Calculated properties

Pt5Ni [C2/m, #12] was studied in r2SCAN, where its resistivity times mean free path along worst axis equals 10.0 ×10⁻¹⁶ Ω m² and its spin polarisation of current equals 6 %.

In4Ga2Bi [Cmmm] was studied in r2SCAN, where its resistivity times mean free path along worst axis equals 13.6 ×10⁻¹⁶ Ω m².

Within r2SCAN, Ga12AuY3 [P4/mmm, #123] is found to have a resistivity times mean free path along worst axis of 28.2 ×10⁻¹⁶ Ω m².

GaTa3Si [Cmmm, #65] was studied in r2SCAN, where its resistivity times mean free path along worst axis equals 25.3 ×10⁻¹⁶ Ω m².

AuNbZrHf [P4mm, #99] was studied in r2SCAN, where its resistivity times mean free path along worst axis equals 11.7 ×10⁻¹⁶ Ω m².

Ca3Ba4 [I4/mmm, #139] was studied in r2SCAN, where its resistivity times mean free path along worst axis equals 66.1 ×10⁻¹⁶ Ω m².

InRu5Y2Si2 [P4/mbm, #127] was studied in r2SCAN, where its resistivity times mean free path along worst axis equals 34.8 ×10⁻¹⁶ Ω m².

Within r²SCAN+rVV10, In3AlTe4 [Pmn21] is found to have a resistivity times mean free path along worst axis of 73.2 ×10⁻¹⁶ Ω m².

Within r2SCAN, Ru2Rh3Pt3 [Immm] is found to have a resistivity times mean free path along worst axis of 7.50 ×10⁻¹⁶ Ω m².

Nb7As4 [C2/m, #12] was studied in r2SCAN, where its resistivity times mean free path along worst axis equals 29.0 ×10⁻¹⁶ Ω m².

Tb3Ag3Ga8 [Immm] was studied in r2SCAN, where its resistivity times mean free path along worst axis equals 48.9 ×10⁻¹⁶ Ω m².

ScRuCuIn [Pmmm] was studied in r2SCAN, where its resistivity times mean free path along worst axis equals 13.5 ×10⁻¹⁶ Ω m².

Within r2SCAN, Ba5Pt2In [Immm] is found to have a resistivity times mean free path along worst axis of 34.6 ×10⁻¹⁶ Ω m².

Ga3Au5Ca2 [P-4m2, #115] was studied in r2SCAN, where its resistivity times mean free path along worst axis equals 35.2 ×10⁻¹⁶ Ω m².

Within r2SCAN, Al17Au3La5 [I4mm, #107] is found to have a resistivity times mean free path along worst axis of 65.6 ×10⁻¹⁶ Ω m².

Within r2SCAN, MgAg8Al2 [C2/m] is found to have a resistivity times mean free path along worst axis of 13.6 ×10⁻¹⁶ Ω m².

Within r2SCAN, MgHf2Zn3 [P4/mmm] is found to have a resistivity times mean free path along worst axis of 17.0 ×10⁻¹⁶ Ω m².

Within r2SCAN, In5V2Ti4 [P2/m, #10] is found to have a resistivity times mean free path along worst axis of 84.9 ×10⁻¹⁶ Ω m².

Within r²SCAN+rVV10, RuTaS4 [Pmn21, #31] is found to have a resistivity times mean free path along worst axis of 290 ×10⁻¹⁶ Ω m².

TiZr2N [Immm, #71] was studied in r2SCAN, where its resistivity times mean free path along worst axis equals 24.9 ×10⁻¹⁶ Ω m².

Within r2SCAN, MoZr4C5 [R-3m, #166] is found to have a resistivity times mean free path along worst axis of 36.2 ×10⁻¹⁶ Ω m².

Mg5LaBa4 [P4/mmm, #123] was studied in r2SCAN, where its resistivity times mean free path along worst axis equals 30.7 ×10⁻¹⁶ Ω m² and its spin polarisation of current equals -6 %.

TiFeGe2 [P4/nmm] was studied in r2SCAN, where its resistivity times mean free path along worst axis equals 133 ×10⁻¹⁶ Ω m².

Within r2SCAN, Ga4RhLa [Pmma, #51] is found to have a resistivity times mean free path along worst axis of 50.7 ×10⁻¹⁶ Ω m².